Calculated properties

MgZn3O4 (R3m) by rigid-ion Morse (force field) -> volume 11.8 Å³/atom
tetragonal InN<sub>2</sub>Y (P4/mmm, no. 123), (110) slab, 9.6 Å slab by vdW-DF-cx -> calculated band gap 0.00 eV
hexagonal Na<sub>3</sub>Sb (P6<sub>3</sub>/mmc, no. 194), (0001) slab, 9.5 Å slab by PBE -> electron affinity 2.30 eV; vs measured: Na3Sb (P63/mmc): electron affinity 2.1 eV
AuCd, (11-20)-oriented slab, thickness of about 8 Å, with substitution of the outermost Cd by In by PBEsol -> work function 4.34 eV